[r2SCAN] cubic Pt7Sb (Fm-3m): E_f = -0.10 eV/atom
[PET-OMat-S (machine-learned potential)] tetragonal HgCuAgSiTe4 (I-4): E_f = -0.12 eV/atom
[r2SCAN+rVV10] rhombohedral AlScLa2O6 (R-3): E_f = -3.78 eV/atom
[r2SCAN] rhombohedral AlTi2C (R3m): E_f = -0.80 eV/atom
[PBEsol] HgZn2S2Te (Imm2): E_f = -0.47 eV/atom
[PBEsol+D3(BJ)] SrCa3Ge2O8 (Pm): E_f = -2.65 eV/atom
[SevenNet-0 (machine-learned potential)] trigonal Sn2Co2Ge (P-3m1) (remark: doubtful: it relaxed to a cell whose proportions differ from the given one's by over 8%): E_f = -0.10 eV/atom
[PET-OMat-S+D3(BJ) (machine-learned potential)] CdHgZn4Se6 (P3m1): E_f = -0.53 eV/atom
[LAK] In6PBi4Sb (P3m1): E_f = -0.18 eV/atom
[r2SCAN] orthorhombic WOF3 (Cmcm) (remark: doubtful: it includes the strain energy of another functional's geometry): E_f = -2.65 eV/atom
[HSE06] CsNbO3 (P4mm): E_f = -2.52 eV/atom
[WC] rhombohedral Ag2InSb (R-3m): E_f = 0.11 eV/atom
[HSE06] rhombohedral Nb3WC3 (R3m): E_f = -0.51 eV/atom
[PET-OMAD-S (machine-learned potential)] orthorhombic RhRuMo4W2 (Pmmm): E_f = 0.03 eV/atom
[HSE06] Ta2Nb3VC6 (P3m1) (remark: doubtful: it includes the strain energy of another functional's geometry): E_f = -0.66 eV/atom
[SevenNet-0 (machine-learned potential)] rhombohedral TiSc2CaO6 (R-3): E_f = -3.31 eV/atom
[r2SCAN+SOC] monoclinic Nb2PdTe6 (C2/m) (remark: doubtful: it includes the strain energy of another functional's geometry): E_f = -0.47 eV/atom
[mBEEF] ZnPt2In (Cmcm) (remark: doubtful: it includes the strain energy of another functional's geometry): E_f = -0.48 eV/atom
[LDA] cubic PtMoHf2 (Fm-3m): E_f = -0.64 eV/atom
[r2SCAN] trigonal ordered Ga0.5Al0.5As0.25Sb0.75 (P3m1): E_f = -0.27 eV/atom
[rev-vdW-DF2] RuZn2Al6 (P-62m) (remark: doubtful: it includes the strain energy of another functional's geometry): E_f = -0.17 eV/atom
[r2SCAN+SOC] trigonal VWC2 (P31m): E_f = 0.01 eV/atom
[revTPSS] tetragonal Al6Pt4RhCo (I4/mmm) (remark: doubtful: it includes the strain energy of another functional's geometry): E_f = -0.88 eV/atom
[PBEsol] orthorhombic Sn2Zn4AuCuLa2 (Amm2): E_f = -0.48 eV/atom